Computed values

Calculations on tetragonal Mn₃Pd₅ (space group No. 123) (spin-polarized, FM) with revTPSS yield an electronic density of states near the Fermi level (within about 0.4 eV) of 0.478 states/eV per atom, a spin polarization around the Fermi energy of -14.61 % and a maximum spin magnetic moment on a single atom of 4.001 μB. Experimentally, Mn3Pd5 (orthorhombic, Cmmm) has an ordered moment of 4.2 μB (powder, for Mn, one of two inequivalent Mn sites, neutron diffraction).
Calculations on rhombohedral Ga₅B₂P₄Sb₃ (space group No. 160) with r²SCAN yield an electronic density of states near the Fermi level (within about 0.4 eV) of 0.076 states/eV per atom.